Simulation summary

Formula; Theory; Minimum Ni-Ni distance [Å]; Minimum Ni–Si separation [Å]; Minimum Si-Si distance [Å]
the (111) twin boundary in MnP-type NiSi; r2SCAN; 2.59; 2.23; 2.27